* Nb2FePtSn2 [I-42d], -3% biaxial strain in the (100) plane: HSE06 calculated band gap 0.94 eV
* Mg3ZnTe4 [Cm]: RS-DDH calculated band gap 2.85 eV